Simulation summary

film of zinc carbonate (10-14) on CuBS2(110) by r2SCAN+rVV10 with HSE06 band edges => VBO (ZnCO3 relative to CuBS2) -2.59 eV, CBO (ZnCO3 relative to CuBS2) 0.511 eV
SrSn(010) on top of copper tantalum selenide (110) by r2SCAN+rVV10 => minimum atom–atom distance between film and substrate 2.49 Å, interfacial dipole -1.24 eV